* B2 Cr2 In1 (#65): r2SCAN meta-GGA (remark: without LO-TO splitting) highest-frequency Γ mode without LO–TO splitting 899 1/cm
* Ge1 Sn1 (#156), at 4.5 GPa: HSE12s (remark: without LO-TO splitting) highest-frequency Γ mode without LO–TO splitting 267 1/cm
* O12 Pb3 Sr4 Zr1 (#2), (010) plane strained biaxially by -0.8%: r2SCAN meta-GGA (remark: without LO-TO splitting) highest-frequency Γ mode without LO–TO splitting 697 1/cm
* HfPt3S8 (P-3m1), +1.5% biaxial strain in the (0001) plane: MACE-MPA-0+D3(BJ) (machine-learned potential) (remark: without LO-TO splitting) highest-frequency Γ mode without LO–TO splitting 327 1/cm